First-principles data

* InGaZnO4 (amorphous), reaction Ga-O + NH3 → Ga-NH2 + H-O of one molecule with one Ga-O bond, reactant state with adjacent molecule, typical Ga–O bond 1.84 Å, attacked Ga with 4 O, leaving O bonded to 2 Ga and 1 Zn, angles to the bond 115° and 122°: r²SCAN+rVV10 (remark: a learned potential made the glass; other bonds change too) distance between the attacked Ga and the leaving O 1.84 Å, separation between the Ga under attack and the incoming molecule's N 2.99 Å, distance between the attacking molecule's nitrogen and the transferring hydrogen 1.03 Å, distance between the leaving O and the transferred H 4.20 Å